Calculated properties

Mg2Pb3Se5 in I4/mmm, +1.6% uniaxial strain along [100] by optB88-vdW => effective mass of electrons 0.22 m_e
Al$_3$SbAs$_2$ in P3m1 by GW (G0W0 from PBE) => calculated energy band gap 1.36 eV
BiSbSeTe$_2$, 2D form, under an in-plane biaxial strain of +1.5% by r2SCAN+D3(BJ) => calculated energy band gap 0.83 eV
titanium molybdenum nitride (TiMoN$_2$) in P$\bar{6}$m2 by GGA-PBEsol => DOS within ~0.2 eV of E$_F$ 0.584 states/eV per atom, average Fermi velocity 2.666 10⁵ m/s